Compound  Symmetry  System  Theory  Remark  Result
cubic MgPtTe  F-43m, no. 216  (111)-oriented surface  r2SCAN  -  surface energy 0.79 J/m^2
TlYZnS3  Cmcm  -  r2SCAN  -  ρ 5.08 g/cm^3; energy above the lowest-energy combination of other phases 47 meV/atom; crystal binding energy relative to isolated atoms 4.19 eV/atom
Ac2GaAlO6  Fm-3m  (210) surface  r2SCAN  -  surface energy 1.45 J/m^2
monoclinic Nb<sub>2</sub>S  C2/m, no. 12  -  r2SCAN+D4  -  net spin moment 0.00 μB/atom
orthorhombic SrNdGaO<sub>4</sub>  Pna2<sub>1</sub>, no. 33  -  r2SCAN  -  splitting between the spin-up and spin-down conduction band minima 0.00 eV; splitting between the lowest and next conduction bands at the conduction band minimum 0.13 eV; smallest separation ΔE<sub>min</sub> to the next band for near-edge hole states 0.00 eV; effective hole mass m<sub>h</sub>* along the direction of smallest mass 0.85 m_0; magnitude of the exchange splitting of the valence band edge 0.00 eV; energy separation to the next band at the valence band maximum 0.00 eV
Tm5SiS5  C2/m  -  r2SCAN  -  formation energy per atom -2.11 eV/atom
monoclinic Th<sub>2</sub>ZrO<sub>6</sub>  C2/c, no. 15  -  r2SCAN  -  V/N 13.7 Å3/atom
hexagonal CaNi<sub>4</sub>B  P6/mmm, no. 191  (11-20)-oriented surface, no spin  PBEsol  -  surface energy 2.07 J/m^2
tetragonal Na<sub>5</sub>WSbSe<sub>8</sub>  I-4m2, no. 119  (001)-oriented surface  r2SCAN+rVV10  may be polar  surface energy 0.36 J/m^2
triclinic GdGe₁₅Te₃₁I  P1, No. 1  -  r2SCAN+rVV10  -  B<sub>0</sub> 18 GPa
TiTaN3  R-3  (0001) surface  r2SCAN  -  surface energy 0.94 J/m^2
trigonal AlSi<sub>6</sub>C<sub>6</sub>NH  P-3m1, no. 164  -  HSE06  -  theoretical energy band gap 1.50 eV